Simulation summary

crystal & space group & system & functional & remark & calculated band-gap energy [eV] & lab value \\
\hline
Na6S2Se & I4/mmm & - & DFT-PBEsol & - & 2.21 & - \\
AlIn3AsSb3 & Cm & - & hybrid DFT (HSE06) & - & 0.68 & - \\
La$_{3}$YSc$_{4}$Sb$_{4}$ & I4mm, No. 107 & [001], [100] shear strain component = +5.4% & hybrid DFT (HSE06) & - & 0.00 & - \\
ordered ZnS$_{0.6}$Se$_{0.4}$ & Cm, No. 8 & - & r2SCAN+D4 & - & 2.29 & - \\
VRuAs & F-43m, No. 216 & - & MS-B86bl & - & 0.50 & - \\
Cs2KMoBrF5 & I4mm & - & DFT (r2SCAN) & - & 2.70 & - \\
Hf$_{2}$ZrMoC$_{4}$ & Pmmm, No. 47 & using the Ti$_{2}$ZrMoC$_{4}$ cell parameters & HISS & - & 0.00 & - \\
wurtzite CdSe & - & biaxial ε$_{∥}$ = -2%, (10-10) plane & hybrid DFT (HSE06) & - & 1.53 & unstrained CdSe (α, P63mc): band gap 1.74 eV (298 K) \\
chalcopyrite LiInS$_{2}$ & - & - & DFT-PBEsol & - & 2.17 & LiInS2 (orthorhombic, Pna21): band gap 3.57 eV \\
K2NiF4-type Ba$_{2}$SnO$_{4}$ & - & uniaxially strained by +3% along [100] & DD-r2SCANH & - & 5.18 & - \\
LaY$_{5}$Mo$_{2}$O$_{12}$ & P1, No. 1 & - & DFT (r2SCAN) & - & 1.70 & - \\
MoGaAs & P4/nmm, No. 129 & using the TaGaAs cell parameters & r2SCAN+SOC & - & 0.00 & - \\
W$_{2}$TiMoTe$_{8}$ & P-6m2, No. 187 & uniaxial strain ∥ [11-20]: +1.5%, transverse dimensions constant & HISS & doubtful & 0.22 & - \\
WTiSi3C5 & P3m1 & - & PBEsol+SOC & - & 0.00 & - \\
RbTaSCl4 & C2 & - & TASK & - & 3.29 & - \\
W$_{2}$Co$_{3}$Al & Cmmm, No. 65 & - & r2SCAN+SOC & - & 0.00 & - \\
LaSn & P2$_{1}$/m, No. 11 & - & hybrid DFT (HSE06) & - & 0.00 & - \\
Ru$_{2}$AlSi & Fm-3m, No. 225 & uniaxial strain ∥ [110]: +1%, transverse dimensions constant & hybrid DFT (HSE06) & - & 0.00 & - \\
Cu2InGaS4 & I-4 & +0.75% uniaxial strain along [110] & DD-RSH-CAM & - & 2.23 & - \\
CaRhSiN & P4/nmm, No. 129 & - & HISS+SOC & - & 0.00 & - \\
ZnO & P3m1, No. 156 & - & QSGW & - & 3.84 & ZnO (wurtzite, P63mc): band gap 3.2 eV \\
YNbS4 & C2/c & - & DD-RSH-CAM & - & 0.96 & - \\
ZrTi$_{2}$C & C2/m, No. 12 & - & MS-PBEl & - & 0.00 & - \\
ordered Cd$_{0.5}$Mg$_{0.5}$S$_{0.5}$Se$_{0.5}$ & P-4m2, No. 115 & - & CAM-B3LYP & - & 5.39 & - \\
Be$_{5}$Cu & F-43m, No. 216 & using the Be$_{5}$Pd cell parameters & hybrid DFT (HSE06) & - & 0.00 & - \\
ordered Mg$_{0.5}$Zn$_{0.5}$Hf$_{0.25}$Zr$_{1.75}$ & I4mm, No. 107 & uniaxially strained by +3% along [001] & hybrid DFT (HSE06) & - & 0.00 & - \\
Li$_{7}$TaO$_{6}$ & R3, No. 146 & uniaxially strained by +2.4% along [0001] & DFT (r2SCAN) & - & 5.02 & - \\
V$_{8}$NiPd & Cmmm, No. 65 & - & SCAN+rVV10 & - & 0.00 & - \\
CrB-type ZrSi & - & uniaxially strained by +1.2% along [010] & hybrid DFT (HSE06) & - & 0.00 & unstrained ZrSi (B27, Pnma): band gap 0 eV (metallic, no gap) \\
ZrMo3S6Te2 & P3m1 & - & r2SCAN+D3(BJ) & - & 0.00 & - \\
Pb$_{4}$SnSTe$_{4}$ & R-3m, No. 166 & biaxial ε$_{∥}$ = +1%, (10-10) plane & hybrid DFT (HSE06) & - & 0.64 & - \\
Au$_{2}$Zn & I4/mmm, No. 139 & - & hybrid DFT (HSE06) & - & 0.00 & - \\